Computed values

| Compound | System | Theory | Remark | Result |
|---|---|---|---|---|
| amorphous In-Ga mixed oxide with a molar In-to-Ga ratio of 1:5 | Ga atom (bonded to 4 O; 3.56 Å from the defect) at interstitial H (charge +1; as a hydroxyl; nearest metals Ga at 2.4 Å, Ga at 2.5 Å, Ga at 2.6 Å, Ga at 2.8 Å and Ga at 3.1 Å) | LAK on r2SCAN geometries | such values missed their lab check; a learned potential made the glass; includes a lasting rearrangement of the glass | quadrupole coupling C_Q of ⁷¹Ga 14.9 MHz |
| the reaction Al(CH3CH(CH2)CH3)Br* → Al(CH3CH(CH2)CH3)* + Br* on Al-terminated D023-ZrAl3(110) | - | RPBE//rev-vdW-DF2 | this method puts whole depositions too far uphill | reaction energy (each species adsorbed separately) -0.09 eV |
| the reaction Ir(MeCp)(cod)* + O* → Ir(cyclo[CH2CH2CHCHCH2CHCHCH])(MeCp)* + OH* on Ir(100) | cod: 1,5-cyclooctadiene | rev-vdW-DF2 | this method missed its lab check | activation barrier from the separately adsorbed reactants 1.03 eV |
| O interstitial in amorphous In-Ga-Zn-O (In:Ga:Zn = 3:1:2) | site whose relaxed q = 0 state is a peroxy group, bonds in Å: first O to Zn 1.99, In 2.29 and In 2.36, second O to In 2.15 and 2.48 | HSE06 (relaxed in HSE06) | a learned potential made the glass; not checked against measurements, and a related check on crystals missed; one site in one model | transition level below conduction band (0/-1) 0.62 eV; transition level below conduction band (-1/-2) 1.18 eV; transition level above valence band (0/-2) 1.39 eV; transition level above valence band (0/-1) 1.67 eV; transition level above valence band (-1/-2) 1.10 eV |